Calculated properties

The (1 0 0) face of orthorhombic HfMoN2 (Pnma) (5.4 Å thin film) was studied in BLYP (remark: doubtful: it includes the strain energy of another functional's geometry), where its γ_surf equals 2.2 J m-2. The (1 0 0) face of tetragonal SrScSn (P4/nmm) (11.9 Å thin film) was studied in r2SCAN+SOC (remark: doubtful: it includes the strain energy of another functional's geometry), where its γ_surf equals 0.9 J m-2. The (100) surface of VO2 (I4/m) (5.0 Å film) was studied in hybrid DFT (HSE06) (remark: doubtful: it includes the strain energy of another functional's geometry), where its γ_surf equals 0.5 J m-2. The (0 0 1) face of orthorhombic Ti5In6 (Immm) (6.6 Å thin film) was studied in PET-OMat-S (machine-learned potential), where its γ_surf equals 1.2 J m-2.